Calculated properties

YPd<sub>2</sub>Ga<sub>4</sub> (#62) was studied in r²SCAN, where its NN Pd–Ga separation equals 2.52 Å and its NN Y–Ga separation equals 2.98 Å.